DFT results

TaTi2C3(010) slab (Immm, No. 71), 8.8 Å film by PBE → vacuum work function 3.94 eV
TiPtSeS2Te, 2D sheet by PBEsol (remark: doubtful) → vacuum work function 4.59 eV
C40 TaSi2(0001) slab, 11.0 Å film by PBE → vacuum work function 4.20 eV; vs measured: TaSi2 (P6222): work function = 4.71 eV (298 K)
Co2PtAl (Pmmm), (110) surface, 8.5 Å film by revPBE → vacuum work function 4.59 eV
PtPdSi2 (Pmc21), (010) surface, 12.2 Å film by LDA → vacuum work function 4.90 eV
TaW2(001) slab (Fmmm, No. 69), 20.3 Å film by PBEsol → vacuum work function 4.89 eV
AgCuIn4(100) slab (I422, No. 97), 10.1 Å film by revPBE → vacuum work function 3.65 eV
IrNiGe2(100) slab (Pmn21, No. 31), 5.4 Å film by PBE → vacuum work function 4.64 eV
Ta2WS6 (Cm, No. 8), 2D sheet, 1 layer by PBEsol → vacuum work function 5.97 eV
FeCoB2 (Amm2), (010) surface, 4.3 Å film by PBE → vacuum work function 4.68 eV
ZrNb2CN2(001) slab (I4/mmm, No. 139), 6.7 Å film by PBEsol → vacuum work function 2.84 eV
PtNiAl3(11-20) slab (P3m1, No. 156), 8.3 Å film by LDA → vacuum work function 4.90 eV
CuScAsCl (R3m), sheet, 2 layers by LDA (remark: doubtful) → vacuum work function 3.87 eV
ZrS2, neutral S vacancy defect in a sheet, under -0.75% of biaxial strain in its plane, 36-atom cell by LDA → vacuum work function 5.40 eV
α-MoB2(11-20) slab (P6/mmm, No. 191), 7.6 Å film by r2SCAN → vacuum work function 5.26 eV
Cu2SnS3(010) slab (Cc, No. 9), 5.7 Å film by PBEsol → vacuum work function 5.03 eV